First-principles data

[RPBE ΔSCF on r2SCAN+rVV10 geometries] bare C54-TiSi2(001), C atom (in C12H29N3Ta; bonded to N and 3 C) of reacted Ta(NtBu)(NEt2)3 (split into C12H29N3Ta (on Si and Ti) and C4H10N (on Si and Ti)), coverage 0.64 per nm² (remark: its lab check passed, but had no case like this; the thin slab distorts; the surface is metastable, as it has a lower form; other products may be lower): BE(C 1s) relative to the Fermi edge with single-line experimental calibration = 286.26 eV
[rev-vdW-DF2] Cp adsorbed on Rh(111) precovered with 3.0 I per nm², 1.01 nm² surface supercell (remark: this method missed its lab check on clean surfaces): formation energy (reference species: CH4(g), H2(g)) = 3.76 eV, ΔE_ads relative to the clean surface (positive = weaker adsorption) = 0.16 eV
[RPBE on r2SCAN+rVV10 geometries] (0001)-oriented wurtzite AlN between short-circuited nitrogen-terminated VN(111) electrodes, tFE = 8 cation layers, VN (rock salt) strained to the FE, abrupt interfaces, single domain (remark: the same calculation in r2SCAN+rVV10 missed its lab check; the electrode is strained by up to 5.6%; an electrode reconstructed; includes any change in the interface's bonding): switching-induced shift of the electron injection barrier (P away from minus toward the electrode) = -0.48 eV
[optB88-vdW//rev-vdW-DF2] ligand-dissociation step Ru(CH3C(CH2)CC(CH2)CH3)* ⟶ Ru* + CH3C(CH2)CC(CH2)CH3* at the Ru(10-11) surface (remark: this method puts whole depositions too far uphill): energy change of the surface reaction, each species adsorbed on its own = -0.34 eV
[ωB97M-V//r2SCAN+rVV10 with a CCSD(T) cluster correction] otherwise H-passivated Si(110) surface, reaction Si2H5* → SiH* + SiH4(g) (elimination from an adsorbed fragment; the group's SiH3 leaves with one of its own H atoms) at two bonded surface atoms (Ge-Si2H5 and Ge-H), surface cell area 1.25 nm² (remark: not checked against measurements; no saddle was found): energy barrier = 2.20 eV
[rev-vdW-DF2] CH2NC(CH3)NC* + O* → CHNC(CH3)NC* + OH* on Ir(111) (remark: this method missed its lab check): ETS − EIS, with the reactants adsorbed separately as the initial state = 0.99 eV
[unimolecular rate theory on r2SCAN-D4//PBE0-D3(BJ)] gaseous CH2ICHO, 10 Pa in N2 diluent (100 Pa) (remark: the same calculation in ωB97M-V missed its lab check on main-group rates; faster routes may be missing): upper-limit log10 k_tot (k_tot in s⁻¹), single-step unimolecular dissociation, all channels, 100 °C = -9.7, upper-limit log10 k_tot (k_tot in s⁻¹), single-step unimolecular dissociation, all channels, 200 °C = -4.8, upper-limit log10 k_tot (k_tot in s⁻¹), single-step unimolecular dissociation, all channels, 300 °C = -1.7, upper-limit log10 k_tot (k_tot in s⁻¹), single-step unimolecular dissociation, all channels, 400 °C = 0.4, lower bound on decomposition temperature T_dec, defined by a total one-step unimolecular rate of 0.01 s⁻¹ = 290 °C
[HSE06 + Boltzmann transport with a constant mean free path] mitrofanovite Pt3Te4 (R-3m), r2SCAN structure (remark: the same calculation in r2SCAN missed its lab check; without dispersion, so weakly bound layers or chains may lie too far apart; so anisotropic that a polycrystal's value can lie far from the mean): 295 K ordinary Hall coeff. (low field, B along a, − for electrons, + for holes) = 4.07 ×10⁻¹⁰ m³/C, 295 K low-field ordinary Hall coefficient (B along c, electrons negative, holes positive) = 4.72 ×10⁻¹⁰ m³/C, ordinary ⟨RH⟩ (295 K, B → 0, orientation average) = 4.29 ×10⁻¹⁰ m³/C
[optB88-vdW//rev-vdW-DF2] CH3CHNCH3 adsorbate on Cu(111) (remark: the same calculation in rev-vdW-DF2 missed its lab check on binding energies): harmonic ΔG_ads at 200 °C, 10 Pa = 0.43 eV, harmonic ΔG_ads at 300 °C, 10 Pa = 0.67 eV, harmonic ΔG_ads at 400 °C, 10 Pa = 0.91 eV
[r2SCAN] Si-for-Sc substitution at the coincidence-type interphase boundary between (111)-oriented Al3Sc and (0001)-oriented Ru, areal solute density 1/0.87 nm⁻², commensurate 3:13 surface cells, θ = 16.1°, ε(Ru) = 2.7%, 2.7% (remark: this method missed its lab check; an idealized interface, with no sites tried inside the Ru; the conductor would break within itself first): change in Griffith work of interfacial separation per solute atom (Rice-Wang, negative if embrittling), solute on the ruthenium fracture surface = -0.16 eV, change in ideal work of separation per area, solute remaining on the Ru surface = -0.03 J/m2
[r2SCAN] low-density a-InGaZnO4 model with ρ = 5.53 g·cm⁻³, O atom (bonded to 1 In, 1 Ga and 1 Zn; to 2 In, 1 Ga and 1 Zn without the defect; 2.75 Å from the defect) at an O vacancy (charge +2; the missing O was bonded to 2 In and 1 Ga; nearest metals In at 2.1 Å, In at 2.5 Å, Ga at 2.6 Å, Ga at 3.2 Å and Zn at 3.6 Å) (remark: not checked against measurements; a learned potential made the glass; includes a lasting rearrangement of the glass; without the cell's charged background, about 0.2 eV higher per unit of positive charge; with the core hole its sign may differ): O 1s BE shift (initial state only) vs. mean O BE of the defect-free film = 0.04 eV, ΔEB(O 1s, initial state) with respect to the same site in the defect-free cell = -0.18 eV
[rev-vdW-DF2 on r2SCAN+rVV10 geometries] Si-rich hydrogenated amorphous silicon nitride (a-SiN:H, 13 at.% H, Si52N56H16 supercell), reaction Si-N + H2O → Si-OH + H-N of one molecule with one Si-N bond, avg. over 3 typical bond sites (remark: the same calculation in r2SCAN+rVV10 missed its lab check on reaction energies; the glass is a bond-switching model; many such bonds gave no path; at some sites the attacked bond doesn't fully break): energy of reaction from the separated gas molecule and glass, negative when energetically favored = 0.58 eV
[r2SCAN+rVV10 on rescaled r2SCAN geometries] hexagonal NTa (P-6m2), V_N–F complex, F adjacent to 6 Ta and 8 N (remark: not checked against measurements): binding energy of interstitial fluorine to the vacancy excluding ZPE (positive for attraction) = 3.35 eV, Eb(F–vacancy) for interstitial F (positive = bound, incl. r²SCAN ZPE) = 3.41 eV
[r2SCAN+rVV10//PBE0-D3(BJ)] gas-phase reaction Al(hfac)(CH3)2 → Al(hfac)(CH3) + CH3, hfac: hexafluoroacetylacetonate (remark: not checked against measurements): ΔH_rxn at 298 K = 235.7 kJ mol⁻¹
[r2SCAN] interstitial O in amorphous Ga-Zn-O with an Ga/Zn atomic ratio of 1/2, charge -2, as an oxide ion, with O bonded to Ga at 1.88 Å, Zn at 1.95 Å, Ga at 2.03 Å, Zn at 2.47 Å (remark: a learned potential made the glass): highest harmonic wavenumber of the defect with the host atoms frozen = 635 cm⁻¹, q_Bader of that O = -1.32 e
[B2GP-PLYP-D3(BJ)//ωB97X-D3(BJ)] process e⁻ + Ir(C2H4)2 → Ir(C2H4)⁻ + C2H4 (DEA, gas phase) (remark: not checked against measurements; a ground state's spin is unsure): 0 K thermochemical threshold energy = 1.85 eV
[RPBE-D3//r2SCAN+rVV10] AlEt3 adsorbed on bare anatase TiO2(101), coverage 0.86 per nm², reacted: split into AlC4H10 (on O and Ti) and C2H5 (on O), 1 Al-C bond opened (remark: not checked against measurements; electrons probably enter the slab's conduction band, so it's sensitive to the cell and method; counts from the monomer, though the vapour can be largely dimers; other products may be lower): reactive adsorption energy relative to the gas-phase molecule (negative = exothermic) = -2.15 eV
[r2SCAN] polar orthorhombic (Pca21) ZrO2 with Ba on 3.12% of the cation sites and compensating vacancies on 1.56% of the O sites, (111) film at -3% biaxial strain, one quasi-random Zr31BaO63 cell, single domain, axis 1 the long one and 3 along the polarization as counted from fluorite (remark: not checked against measurements): d33,f along the film normal = -6.19 pm/V
[r2SCAN + a Boltzmann size-effect model] CsCl-type AlRu, J ∥ [100] on (001), single crystal, Fuchs-Sondheimer-type diffuse surfaces with p = 0 (remark: not checked against measurements; its bulk resistivity comes from a calculation that missed its lab check): resistivity at 295 K for a film thickness of 5 nm = 10.3 μΩ-cm, resistivity at 295 K for a film thickness of 10 nm = 8.54 μΩ-cm, resistivity at 295 K for a film thickness of 20 nm = 7.58 μΩ-cm
[r2SCAN+rVV10] HF/α-cristobalite SiO2(101) with 4.9 F nm⁻², intact molecule, surface coverage 0.61 nm^-2: closest H···O hydrogen-bonding contact, adsorbate F-H as donor = 1.97 Å, largest change in F–H bond distance upon adsorption = 0.009 Å
[dielectric-dependent range-separated hybrid r2SCAN] free-standing 1T-ZrSe2 monolayer with Re at the Zr site (remark: such values missed their lab check): ε(0/-1) − Ev = 1.40 eV, Ec − ε(0/-1) = 0.42 eV, (0/-1) charge transition level relative to the vacuum level = -5.10 eV, ε(-1/-2) − Ev = 1.68 eV, Ec − ε(-1/-2) = 0.14 eV, (-1/-2) charge transition level relative to the vacuum level = -4.81 eV
[rev-vdW-DF2//r2SCAN+rVV10] SiMe3(NMe2) adsorbed on chlorinated monoclinic HfO2(-111), with 2.3 terminal Cl and 6.9 bridging Cl per nm², coverage 0.76 per nm², intact (remark: not checked against measurements): adsorption energy, negative when adsorption is favourable = -0.46 eV
[scalar-relativistic Hartree-Fock] isolated system of one neutral vanadium atom and one neutral nickel atom, lowest potential curve found, separated-atom asymptote set to zero (remark: not checked against measurements): interaction energy at a separation of 0.2 Å = 11740.5 eV, interaction energy at a separation of 0.25 Å = 7118.7 eV, interaction energy at a separation of 0.3 Å = 4569.4 eV, interaction energy at a separation of 0.35 Å = 3098.6 eV, interaction energy at a separation of 0.4 Å = 2199.0 eV, interaction energy at a separation of 0.45 Å = 1580.5 eV
[RPBE] threefold-coordinated Ga atom with one dangling bond and three N neighbours, near the interface between SiO2 and the polar faces of GaN, 0.7 Å into the GaN from interface 1, the Ga face, (0001), of GaN against SiO2, total charge 0, reaction: among the atoms of Ga• + HF, a step that breaks Ga-O, Ga-F, Ga-O and O-H and forms Ga-F and H-H (remark: one path at one site in one model; a more direct path may be much lower; may include a change elsewhere in the stack; more than one step, with one saddle converged; not checked against measurements): back-reaction barrier, Eb,rev = 0.89 eV
[r2SCAN] a-HfO2 with Ru(0001) top and bottom electrodes, O atom (bonded to 2 Hf at 2.00 to 2.03 Å and 1 Ru at 2.32 Å; 2.4 Å into the amorphous HfO2 from the electrode's outer plane) in a stack (remark: one small model of the interface; the stack has a lower, rebuilt form): ground-state net Bader charge on the oxygen atom = -1.30 e, change in the atom's electron count on creating its core hole, for bands within about 1 eV of the Fermi level = -0.01
[B2GP-PLYP-D3(BJ)//ωB97X-D3(BJ)] gas-phase dissociative ionization e⁻ + SnMe2I2 → SnMe2I⁺ + I + 2 e⁻ (remark: not checked against measurements): 0 K thermochemical threshold energy = 9.61 eV
[HSE06] V_O with 2 N substituting for 2 adjacent O, near the amorphous Al2O3/amorphous InGaZnO4 interface, at a depth of 5.1 Å in amorphous Al2O3 from interface 1 (remark: one site in one model): total spin magnetic moment (q = +3) = 1 μB, maximum Hirshfeld spin moment on a single atom (N), charge state +3 = 0.67 μB
[r2SCAN on r2SCAN+rVV10 geometries] amorphous SiOCN with 11% H (modelled as Si40O40N18C10H14), reaction Si-N + H2O → Si-OH + H-N of one molecule with one Si-N bond, at one 1.73 Å bond picked for a low transition state, with the attacked Si bonded to 2 O, 1 N and 1 C, and the leaving N to 3 Si at angles of 107° and 135° to the bond (remark: not checked against measurements; the glass is a bond-switching model): reactant complex energy with respect to the isolated molecule and the empty glass = -0.34 eV
[scalar-relativistic CCSD(T)] isolated system of one neutral barium atom and one neutral osmium atom, lowest electronic state found, unrestricted calculation (remark: unlike r2SCAN's): net number of unpaired spins at a separation of 0.8 Å = 2
[transition-state theory on r2SCAN+rVV10 (no better than guessing on published processes)] bare TiC(100) against amorphous SiO2 terminated by 4.1 OH per nm², initial uptake of MoCl5 after the inhibitor (dimethylamino)trimethylsilane (100 Pa; a full layer wherever it stays), gas-phase precursor at a pressure of 10 Pa (remark: this method missed its lab check on sticking probabilities; first steps on ideal surfaces, not a film's selectivity; one patch of a glass that a learned potential made; the slab has a lower form; this approach missed its lab check on selectivity): log₁₀ of the uptake-rate ratio of TiC(100) to SiO2 at 250 °C = 16.2
[ωB97M-V//ωB97X-D3(BJ)] O⁻ + VBr3⁺ ion-pair channel of gas-phase VOBr3 under electron impact (remark: not checked against measurements; unsure, as CCSD(T) disagrees): 0 K thermochemical threshold energy = 12.82 eV
[rev-vdW-DF2 on r2SCAN+rVV10 geometries] phosphorus-doped oxide (PSG) with 1 P per 8 Si (Si32P4O74 cell), reaction Si-O + HF → Si-F + H-O of one molecule with one Si-O bond, attack on Si bonded to 4 O, cleaving one typical 1.61 Å bond to O that bridges 2 Si at 162° (remark: barely checked against measurements; the glass is a bond-switching model; probably about 0.2 eV too low, to judge by coupled cluster on molecules; a higher saddle may lie on the way): ΔE‡ (relative to the separated gas molecule and glass) = 1.23 eV, barrier to reaction from the molecule's energetically most favourable state beside the bond = 1.89 eV